Formula, Case, Method, Remark, Result
the third intermediate in the aqueous cleavage of the Si-N bond of Si(OSiH3)2(NH2)-NHSiH3 (a cluster model of silicon oxynitride) by HF2⁻, "3 further explicit waters, etchant at 1 mol/L, associative path; at this point: adduct", ωB97M-V/SMD//B3LYP-D4, -, Wiberg bond order (WBO) of the silicon–nitrogen bond to the leaving group 0.46; IAO charge on the central Si atom 1.85 e; q_IAO(leaving N) -0.95 e
the gas-phase reaction SiH3OC(CF3)(CHC(CF3)(O)) → SiH2OC(CF3)(CHC(CF3)(O)) + H, -, r2SCAN-D4//PBE0-D3(BJ), -, ΔH_298K of reaction 152.0 kJ/mol
Cl substituting for Ru at the Σ5 (310)[001] symmetric tilt grain boundary in CsCl-type RuAl, 3.55 solute atoms per nm², r²SCAN, -, "nearest-neighbour Cl–Ru spacing (minimum) 2.48 angstrom; nearest-neighbour Cl–Al spacing (minimum) 2.50 angstrom; minimum Cl–Cl separation 2.98 angstrom; Bader charge on the chlorine solute -0.80 e; GB expansion along the plane normal, referenced to the clean GB 0.23 angstrom"
a-Ga2O3, "Ga atom (bonded to 4 O at 1.83 to 1.87 Å) (the 2nd highest in coupling of 3 such), defect-free, melt-quenched sample 1", r2SCAN with semicore states, such values missed their lab check; a learned potential made the glass, gallium-71 quadrupolar coupling C_Q -14.8 MHz